## GaLi2BS4 (space group I-4)
r²SCAN results
effective mass of electrons: 0.46 m_0

## Na3VS2Se2 (space group Cmm2)
PBEsol results
effective mass of electrons: 2.84 m_0

## Na2CdZrO4 (space group I-4)
r²SCAN results
effective mass of electrons: 0.55 m_0

## K4CdBi2 (space group R-3m)
PBEsol results
effective mass of electrons: 0.17 m_0

## LuBiV2O8 (space group I-4)
AM05+U results
remark: doubtful
effective mass of electrons: 3.00 m_0

## CdZn3O4 (space group P-4m2)
BLYP results
effective mass of electrons: 0.09 m_0

## Ga3Al2PAs4 (space group R3m)
AM05 results
effective mass of electrons: 0.08 m_0

## K4SSe (space group C2/m)
r2SCAN+rVV10 results
effective mass of electrons: 0.30 m_0

## CaTlCsBrI3 (space group Imm2)
r²SCAN results
effective mass of electrons: 0.82 m_0

## CdBaF4 (space group Cmcm)
MS-B86bl results
effective mass of electrons: 0.56 m_0

## K2PoI6 (space group I4/m)
r²SCAN results
effective mass of electrons: 0.59 m_0

## As2SSe2 (space group R-3m)
N12 results
effective mass of electrons: 0.15 m_0

## RuYKH6 (space group F-43m)
revTPSS results
effective mass of electrons: 0.76 m_0

## IrRbK2H6 (space group Fm-3m)
r²SCAN results
effective mass of electrons: 0.48 m_0

## GaInAg2F6 (space group C2/m)
r²SCAN results
remark: doubtful: two programs disagree under PBEsol
effective mass of electrons: 0.68 m_0

## BeCs4Sb2 (space group R-3m)
BEEF-vdW results
effective mass of electrons: 0.29 m_0

## Bi2ZnK2Cs2 (space group R-3m)
PBEsol results
effective mass of electrons: 0.20 m_0

## TlGaInSb3 (space group Cc)
HISS results
remark: doubtful: the gap is so narrow that the bands may be inverted
effective mass of electrons: 0.02 m_0

## La4Se3SAt4 (space group Cm)
r2SCAN+D3(BJ) results
effective mass of electrons: 1.53 m_0

## CaHfV2O8 (space group I-4m2)
PBEsol results
effective mass of electrons: 0.94 m_0

## GaScNa2S4 (space group I-4)
PBEsol results
effective mass of electrons: 0.86 m_0

## Cd4HgSe4Te (space group Imm2)
LAK results
effective mass of electrons: 0.09 m_0

## CaS3 (space group Aea2)
r²SCAN results
effective mass of electrons: 0.74 m_0

## Rb2YScS4 (space group P-3m1)
WC results
effective mass of electrons: 0.75 m_0